Computed values

- tetragonal CaMnRhP2 (I-4m2, no. 119): LDA formation energy -1.00 eV per atom
- monoclinic AgAuSnO2 (C2/c, no. 15): r2SCAN formation energy -0.64 eV per atom
- SnZnS2 (P-3m1): rSCAN (remark: doubtful: it includes the strain energy of another functional's geometry) formation energy -0.44 eV per atom
- cubic AgZnSn (F-43m, no. 216): SCAN+rVV10 formation energy 0.09 eV per atom
- rhombohedral ordered In0.8Al0.2As0.6Sb0.4 (R3m, no. 160): r2SCAN formation energy -0.31 eV per atom
- tetragonal zinc cyanamide (ZnCN2) (I-42d, no. 122): r2SCAN formation energy -0.18 eV per atom
- tetragonal TiIrCuAl6 (P4mm, no. 99): r2SCAN formation energy -0.28 eV per atom
- rhombohedral TiV2C2 (R-3m, no. 166): PET-OMAD-S (machine-learned potential) formation energy -0.70 eV per atom
- orthorhombic BaMgIn2Ge (Imm2, no. 44): PET-OMat-S (machine-learned potential) formation energy -0.37 eV per atom
- tetragonal ruthenium sesquisilicide (Ru2Si3) (I4/mmm, no. 139): r2SCAN formation energy -0.36 eV per atom
- Cs2ZnCl4F (P4/mmm): HSE06 formation energy -1.56 eV per atom
- AuCuGa2O4 (P-6m2): HSE06 formation energy -1.31 eV per atom
- tetragonal Mn2OSe (I-42d, no. 122): PBEsol (remark: not the ground state) formation energy -0.61 eV per atom
- monoclinic ordered Ge0.5Si0.5SSe (C2, no. 5): LDA formation energy -0.43 eV per atom
- tetragonal Ba2HFCl2 (P-4m2, no. 115): SevenNet-l3i5+D3(BJ) (machine-learned potential) formation energy -2.57 eV per atom
- trigonal Hf3S2Se2Te2 (P3m1, no. 156): HSE06+D3(BJ) formation energy -1.45 eV per atom
- tetragonal Ta3W2 (I4/mmm, no. 139): r2SCAN formation energy -0.08 eV per atom
- Pb2CdSnTe4 (R-3m): LDA formation energy -0.31 eV per atom
- Ta3Ti5 (P4/mmm): AM05 (remark: doubtful: it relaxed to a cell whose proportions differ from the given one's by over 8%) formation energy 0.10 eV per atom
- rhombohedral Ga7P4Sb3 (R3m, no. 160): WC (remark: doubtful: it includes the strain energy of another functional's geometry) formation energy -0.19 eV per atom
- TiSi2 (P6422): PBEsol formation energy -0.66 eV per atom; vs lab value: TiSi2 (orthorhombic, Fddd): formation enthalpy = -42.9 kcal/mol
- Sc2TiGaO (P4/mmm): PBEsol formation energy -1.50 eV per atom
- CaAs2O6 (P-31m): PBEsol formation energy -1.82 eV per atom
- WTiPd4 (P4/mmm): SOGGA formation energy -0.30 eV per atom